[HSE06 + one-dimensional multiphonon theory] HfO2 [Pca21], interstitial H, net spin 1 μB at charge 0 and 0 μB at charge -1, in a metastable form at charge 0 (remark: one charge is never the lowest (negative U); from an extrapolated curve; such values missed their lab check badly, and real capture can be far faster): direct multiphonon capture cross-section at 300 K (electron capture at charge 0) = 3.1e-16 cm², direct multiphonon capture cross-section at 150 K (electron capture at charge 0) = 1.2e-16 cm², direct multiphonon capture cross-section at 450 K (electron capture at charge 0) = 4.8e-16 cm², direct multiphonon capture coefficient at 300 K (electron capture at charge 0) = 2.7e-09 cm³/s, activation energy of the capture cross-section near 300 K (electron capture at charge 0) = 0.03 eV
[HISS + one-dimensional multiphonon theory with HSE06 coupling] beta-Si3N4, vacant nitrogen site, N site, CN = 3 (Si), d_avg = 1.73 Å, M = 1 μB (q = +2), 0 μB (q = +1) (remark: one charge is never the lowest (negative U); such values missed their lab check badly, and real capture can be far faster): direct multiphonon capture cross-section at 300 K (hole capture at charge +1) = 1.2e-21 cm²
[r2SCAN + one-dimensional multiphonon theory with HSE06 coupling] wurtzite GaN [#186], substitutional molybdenum impurity at the gallium site, total magnetization (μB): 1 for q = +2, 2 for q = +1 (remark: other routes probably dominate; such values missed their lab check badly, and real capture can be far faster): direct multiphonon capture cross-section at 300 K (electron capture at charge +2) = 1.1e-18 cm², direct multiphonon capture cross-section at 300 K (hole capture at charge +1) = 3.8e-21 cm²
[DD-r2SCAN + one-dimensional multiphonon theory with HSE06 coupling] monoclinic InGaZnO4 [#10], vacant oxygen site, cation-ordered structure, O site coordinated by 1 Ga + 3 In, average distance 2.15 Å, total magnetic moment 0 μB for q = +2 and 1 μB for q = +1, metastable configuration for q = +1 (remark: one charge is never the lowest (negative U); from an extrapolated curve; near or past the s-wave limit, so it only shows fast capture; such values missed their lab check badly, and real capture can be far faster): direct multiphonon capture cross-section at 300 K (electron capture at charge +2) = 6.7e-12 cm²
[HSE06 + one-dimensional multiphonon theory] m-ZrO2, substitutional tellurium impurity at the oxygen site, oxygen site having 4 zirconium neighbours, mean distance 2.21 Å, excess of spin-up over spin-down worth 1 μB at charge +3 and 0 μB at charge +2, charge +2 relaxed to a metastable form (remark: it has rearranged away from the named sites; one charge is never the lowest (negative U); from an extrapolated curve; other routes probably dominate; such values missed their lab check badly, and real capture can be far faster): direct multiphonon capture cross-section at 300 K (electron capture at charge +3) = 4.5e-19 cm², direct multiphonon capture cross-section at 150 K (electron capture at charge +3) = 7.5e-20 cm², direct multiphonon capture cross-section at 450 K (electron capture at charge +3) = 2.7e-18 cm², direct multiphonon capture coefficient at 300 K (electron capture at charge +3) = 3e-12 cm³/s, activation energy of the capture cross-section near 300 K (electron capture at charge +3) = 0.10 eV
[HSE06 + one-dimensional multiphonon theory] α-quartz SiO2 [P3221], As on Si's site next to interstitial H, net spin 1 μB at charge +1 and 0 μB at charge 0, in a metastable form at charge +1 (remark: it has rearranged away from the named sites; one charge is never the lowest (negative U); from an extrapolated curve; such values missed their lab check badly, and real capture can be far faster): direct multiphonon capture cross-section at 300 K (hole capture at charge 0) = 2.6e-15 cm², direct multiphonon capture cross-section at 150 K (hole capture at charge 0) = 3.7e-15 cm², direct multiphonon capture cross-section at 450 K (hole capture at charge 0) = 2.1e-15 cm², direct multiphonon capture coefficient at 300 K (hole capture at charge 0) = 1.5e-08 cm³/s, activation energy of the capture cross-section near 300 K (hole capture at charge 0) = -0.01 eV
[r2SCAN + one-dimensional multiphonon theory with HSE06 coupling] 4H-SiC, silver at an interstitial site, M_tot = 1 μ_B at q = 0, M_tot = 0 μ_B at q = -1, metastable state at q = 0 (remark: one charge is never the lowest (negative U); from an extrapolated curve; other routes probably dominate; such values missed their lab check badly, and real capture can be far faster): direct multiphonon capture cross-section at 300 K (hole capture at charge -1) = 2e-22 cm²
[DD-r2SCAN + one-dimensional multiphonon theory with HSE06 coupling] diamond cubic Si, substitutional germanium atom complexed with a monovacancy, M_tot = 0 μ_B at q = 0, M_tot = 1 μ_B at q = -1, metastable state at q = -1 (remark: the spin is unsure; a lower electronic state was found; from an extrapolated curve; such values missed their lab check badly, and real capture can be far faster): direct multiphonon capture cross-section at 300 K (electron capture at charge 0) = 1.7e-16 cm²